aqueous cleavage of the Si-O bond of Si(C(CH3)3)(OH)2-OSiH3 (a cluster model of a low-k film or a silane's monolayer) by F⁻, 3 further explicit waters, etchant at 1 mol/L, associative path
functional: r2SCAN-D4/SMD//B3LYP-D4
remark: this method missed its lab check
Gibbs energy barrier at 25 °C (largest rise from the reactants or any minimum reached first): 77.3 kJ/mol
log10 of the Eyring rate per bond in s⁻¹ (25 °C, 1 mol/L of etchant): -0.8